Calculated properties

According to rev-vdW-DF2, a stack of α-In2Se3 (fourfold side up), α-In2Se3 (fourfold side down) and α-In2Se3 (fourfold side down) (bottom to top) in AcBbA BaAcB AbBcA stacking (sites lettered from the bottom, anions in capitals) (remark: not checked against measurements; rough, as the gap is nearly or fully closed) has a vertical distance between the adjacent surface atomic planes of layers 1 and 2, counted from the bottom of 3.085 Å and a vertical distance between the adjacent surface atomic planes of layers 2 and 3, counted from the bottom of 2.986 Å. At the optB86b-vdW level, 3-layer MoSe2 with AbA CaC AcA stacking (sites lettered from the bottom, anions in capitals) (remark: not checked against measurements) shows a vertical distance between the adjacent surface atomic planes of layers 1 and 2, counted from the bottom of 3.170 Å and a vertical distance between the adjacent surface atomic planes of layers 2 and 3, counted from the bottom of 3.175 Å. At the rev-vdW-DF2 level, 8L WS2 (AbA BcB CaC AbA BcB CaC AbA BcB stacking) (sites lettered from the bottom, anions in capitals) (remark: not checked against measurements) shows a vertical distance between the adjacent surface atomic planes of layers 1 and 2, counted from the bottom of 3.051 Å, a vertical distance between the adjacent surface atomic planes of layers 2 and 3, counted from the bottom of 3.050 Å, a vertical distance between the adjacent surface atomic planes of layers 3 and 4, counted from the bottom of 3.050 Å, a vertical distance between the adjacent surface atomic planes of layers 4 and 5, counted from the bottom of 3.050 Å, a vertical distance between the adjacent surface atomic planes of layers 5 and 6, counted from the bottom of 3.050 Å and a vertical distance between the adjacent surface atomic planes of layers 6 and 7, counted from the bottom of 3.050 Å. At the r²SCAN+rVV10 level, a stack of α-In2Se3-type Ga2Se3 (fourfold side down), α-In2Se3-type Ga2Se3 (fourfold side down) and α-In2Se3-type Ga2Se3 (fourfold side up) (bottom to top) in AbBcA BcCaB CbAaC stacking (sites lettered from the bottom, anions in capitals) (remark: not checked against measurements) shows a vertical distance between the adjacent surface atomic planes of layers 1 and 2, counted from the bottom of 3.227 Å and a vertical distance between the adjacent surface atomic planes of layers 2 and 3, counted from the bottom of 3.223 Å.